crystal; symmetry; theory; result
Na3PO3S; R3c; r²SCAN; "nearest neighbours (P–O) 1.54 Å; nearest neighbours (P–S) 2.09 Å; nearest neighbours (Na–O) 2.35 Å"
Y3Rh2Sn7; Cmmm; r²SCAN; "nearest neighbours (Rh–Sn) 2.52 Å; nearest neighbours (Y–Sn) 3.23 Å"
Sc2SnP; Cmcm; r²SCAN; "nearest neighbours (Sc–P) 2.55 Å; nearest neighbours (Sc–Sn) 2.86 Å"
Co6Ge2B; Amm2; r²SCAN; "nearest neighbours (Co–B) 2.04 Å; nearest neighbours (Co–Ge) 2.39 Å"
ordered Hg0.5Zn0.5S; Pna2_1; r²SCAN; "nearest neighbours (Zn–S) 2.33 Å; nearest neighbours (Hg–S) 2.56 Å"
Rb2ZnSn; Cmcm; r²SCAN; "nearest neighbours (Zn–Sn) 2.58 Å; nearest neighbours (Rb–Rb) 3.80 Å"
Ba2ScSnTe5; Cmc2_1; r2SCAN+rVV10; "nearest neighbours (Sn–Te) 2.86 Å; nearest neighbours (Sc–Te) 2.88 Å; nearest neighbours (Ba–Te) 3.40 Å"
C13H15ClN4O3; P1; r2SCAN+rVV10; "nearest neighbours (H–O) 0.98 Å; nearest neighbours (C–H) 1.08 Å; nearest neighbours (C–N) 1.32 Å; nearest neighbours (C–O) 1.42 Å; nearest neighbours (C–Cl) 1.72 Å"
YAu3Ga2; C2/m; r²SCAN; "nearest neighbours (Au–Ga) 2.55 Å; nearest neighbours (Y–Au) 3.06 Å"
Y3NiTe; C2/m; r2SCAN+rVV10; "nearest neighbours (Ni–Ni) 2.69 Å; nearest neighbours (Y–Ni) 2.69 Å; nearest neighbours (Y–Te) 3.15 Å"
Cs2LiCoO4; Fddd; r2SCAN+U; "nearest neighbours (Co–O) 1.73 Å; nearest neighbours (Li–O) 1.90 Å; nearest neighbours (Cs–O) 3.11 Å"
La9Mg3Co2; P-3m1; r²SCAN; "nearest neighbours (La–Co) 2.66 Å; nearest neighbours (La–Mg) 3.72 Å"